When Tc on Ti's site in rutile TiO2 in P42/mnm (charge +1, spin 1, about C2 symmetry, nucleus: Ti with 6 O at 1.88 to 2.03 Å, 3.01 Å from the atom with the most spin, mean of 2 alike) is calculated with HSE06 (remark: hardly checked against measurements for such a metal), the isotropic ⁴⁷Ti hyperfine coupling a is -4.83 MHz and the axial ⁴⁷Ti hyperfine coupling b (A∥ = a + 2b) is -0.40 MHz.
We ran r2SCAN on HSE06 geometries on a Ti-on-Al substitution paired with an Y-on-Al substitution (Ti_Al–Y_Al) in w-AlN (charge 0, spin 1/2, about Cs symmetry, nucleus: Ti with 4 N at 1.96 to 2.05 Å, part of the defect and with the most spin) (remark: transition-metal guests' couplings missed their lab check; much of the isotropic part may be the PAW potential's error; the orbital term is left out, and may be large; in a test radical the isotropic part was over 25% off the all-electron value) and found that its isotropic ⁴⁷Ti hyperfine coupling a is 18.5 MHz.
When Hg on Ti's site in tetragonal SrTiO3 in I4/mcm (charge -1, spin 1/2, about C1 symmetry, nucleus: Ti with 6 O at 1.86 to 2.03 Å, 3.95 Å from the atom with the most spin) is calculated with DD-PBE0 on HSE06 geometries (remark: this charge is never the stable one; some of the distortion may be the host's own), the isotropic ⁴⁷Ti hyperfine coupling a is -8.20 MHz, the axial ⁴⁷Ti hyperfine coupling b (A∥ = a + 2b) is -1.64 MHz, the quadrupole coupling eQVzz/h of ⁴⁷Ti is -16.8 MHz and the net spin on the atom (in its Voronoi cell) is 0.014 electrons.
When a Sc-on-Si substitution paired with a Ti-on-Si substitution (Sc_Si–Ti_Si) in 4H-SiC (4H polytype, charge 0, spin 1/2, on the quasi-cubic site of Si and the quasi-cubic site of Si, about C1 symmetry, nucleus: Ti with 4 C at 1.93 to 2.02 Å, part of the defect, 5.13 Å from the atom with the most spin) is calculated with HSE06 (remark: transition-metal guests' couplings missed their lab check), the isotropic ⁴⁷Ti hyperfine coupling a is 0.05 MHz and the axial ⁴⁷Ti hyperfine coupling b (A∥ = a + 2b) is 0.03 MHz.
When an Al-on-Si substitution paired with a Ti-on-Si substitution (Al_Si–Ti_Si) in beta-Si3N4 (charge 0, spin 1/2, about C1 symmetry, nucleus: Ti with 4 N at 1.83 to 1.89 Å, part of the defect, 4.48 Å from the atom with the most spin) is calculated with DD-PBE0 on HSE06 geometries (remark: transition-metal guests' couplings missed their lab check), the isotropic ⁴⁷Ti hyperfine coupling a is 0.02 MHz and the axial ⁴⁷Ti hyperfine coupling b (A∥ = a + 2b) is -0.04 MHz.
We ran PBEsol on HSE06 geometries on a C-on-O substitution paired with a Ti-on-Ga substitution (C_O–Ti_Ga) in β-Ga2O3 in C2/m, no. 12 (charge 0, spin 1/2, on the Ga site with 6 O at a mean 2.00 Å and the O site with 3 Ga at a mean 1.87 Å, about Cs symmetry, nucleus: Ti with 1 C at 1.91 Å and 5 O at 1.92 to 2.15 Å, part of the defect, 1.91 Å from the atom with the most spin) (remark: transition-metal guests' couplings missed their lab check; this charge is never the stable one; much of the isotropic part may be the PAW potential's error; the orbital term is left out, and may be large) and found that its isotropic ⁴⁷Ti hyperfine coupling a is 4.49 MHz.
When a Ti-on-Mg substitution paired with an O vacancy (Ti_Mg–V_O) in periclase (MgO) (charge +1, spin 1/2, about C2v symmetry, nucleus: Ti with 5 O at 2.01 to 2.13 Å, part of the defect and with the most spin) is calculated with HSE06 (remark: transition-metal guests' couplings missed their lab check; much of the isotropic part may be the PAW potential's error; the orbital term is left out, and may be large), the isotropic ⁴⁷Ti hyperfine coupling a is 31.5 MHz.
We ran PBEsol on HSE06 geometries on a Ti-on-Hf substitution paired with an Y-on-Hf substitution (Ti_Hf–Y_Hf) in hafnon (HfSiO4) (charge 0, spin 1/2, about C1 symmetry, nucleus: Ti with 8 O at 1.96 to 2.57 Å, part of the defect, 2.18 Å from the atom with the most spin) (remark: transition-metal guests' couplings missed their lab check) and found that its isotropic ⁴⁷Ti hyperfine coupling a is 2.59 MHz and its axial ⁴⁷Ti hyperfine coupling b (A∥ = a + 2b) is 0.12 MHz.
When Ti on Hf's site next to interstitial H in HfZrO4 in Pc (polar orthorhombic phase, Hf and Zr in alternate (001) planes, charge -2, spin 1/2, about C1 symmetry, nucleus: Ti with 7 O at 2.05 to 2.51 Å, part of the defect and with the most spin) is calculated with HSE06 (remark: transition-metal guests' couplings missed their lab check; much of the isotropic part may be the PAW potential's error; the orbital term is left out, and may be large), the isotropic ⁴⁷Ti hyperfine coupling a is 46.3 MHz.
When a Ti-on-Hf substitution (Ti_Hf) in polar orthorhombic HfO2 in Pca2_1, no. 29 (charge -1, spin 1/2, about C1 symmetry, nucleus: Ti with 7 O at 2.03 to 2.39 Å, part of the defect and with the most spin) is calculated with r2SCAN on HSE06 geometries (remark: transition-metal guests' couplings missed their lab check; much of the isotropic part may be the PAW potential's error; the electron may be partly the host's own; the orbital term is left out, and may be large; in a test radical the isotropic part was over 25% off the all-electron value), the isotropic ⁴⁷Ti hyperfine coupling a is 25.6 MHz.